CH₃C(O)₂CHC(CH₃)O(a) → CH₃C(CH)O(a) + CH₃C(O)O(a) on the ruthenium (0001) surface by rev-vdW-DF2 (remark: not checked against measurements) -> energy of reaction with all species adsorbed separately -1.09 eV